1. yttrium gold silicide Y3Au4Si4 (space group Immm), neutral Si_Au (4-fold site), supercell size: 33 atoms, reference: pure elements: DFT-PBEsol formation energy E_f 0.8 eV